Simulation summary

Ga2AlPAs2 (space group Imm2, No. 44), neutral point defect Ga_{Al}, 30-atom cell, from the pure elements | PBEsol+D3 (remark: doubtful: it includes the strain energy of another functional's geometry) | formation energy: 0.3 eV
ferroelectric lithium metatantalate, point defect Hg_{Li}, 1 in 14 | DFT (r2SCAN) | net spin moment of the cell: 1 μB
Sr2PbAl3Ge3H3 (space group R3, No. 146) | DFT-PBEsol | formation energy: -0.3 eV/atom
MgZnO2 (space group Pmc21, No. 26) | HSE06@PBE | calculated band gap: 3.7 eV; vs experimental value: Mg0.5Zn0.5O (alloy): band gap = 4.5 eV (film, metastable solid solution)
AuCuO (space group Cmme), neutral Cu interstitial, 24-atom cell | DFT-PBE | largest shift of a host atom: 0.875 Å
ZrOs2 (space group P63/mmc, No. 194), (10-10) surface, 13.4 Å film | vdW-DF2 | calculated band gap: 0.0 eV; vs experimental value: bulk ZrOs2 (C14, P63/mmc): band gap = 0 eV (a metal, no gap)
Ta2Se5 (space group Pbam, No. 55) | DFT-PBEsol | calculated gap between filled and empty levels: 0.174 eV
Ta2NbGe6 (space group C222, No. 21), (001) surface, 13.6 Å film | DFT-PBE | work function: 4.4 eV